{"compound": "SnGe6SeTe6", "space_group": "Cm", "method": "r2SCAN meta-GGA", "calculated electronic band gap [eV]": 0.52}
{"compound": "Cu2TiWO6", "space_group": "R3", "method": "DFT (PBE)", "calculated electronic band gap [eV]": 0.51}
{"compound": "rhombohedral lithium niobate", "space_group": "R3c", "system": "biaxially strained by -1.5% in the (10-10) plane, cell otherwise fixed", "method": "HSE06@PBE", "calculated electronic band gap [eV]": 5.49, "observed": "unstrained LiNbO3 (R3c): optical gap = 3.68 eV (direct, stoichiometric composition)"}
{"compound": "aluminum arsenide", "system": "biaxially strained by -3% in the (001) plane", "method": "HSE06@PBE", "calculated electronic band gap [eV]": 1.83, "observed": "unstrained AlAs (sphalerite, F-43m): band gap = 2.23 eV (298 K)"}
{"compound": "titanium dioxide", "space_group": "P3_121", "system": "using the SnO2 cell parameters", "method": "r²SCAN+rVV10", "calculated electronic band gap [eV]": 4.07, "observed": "unstrained TiO2 (phase not stated): band gap = 3.0 eV (bulk)"}
{"compound": "Ga5BN4P2", "space_group": "P3m1", "system": "using the Ga5BN4As2 cell parameters", "method": "HSE06 hybrid DFT", "calculated electronic band gap [eV]": 0.00}
{"compound": "W3MoC4", "space_group": "Imm2", "system": "[100] axis strained uniaxially by +1.5%", "method": "optB88-vdW", "calculated electronic band gap [eV]": 0.00}
{"compound": "WSTe", "space_group": "Pm", "system": "biaxially strained by +2% in the (001) plane", "method": "GLLB-SC", "calculated electronic band gap [eV]": 0.40}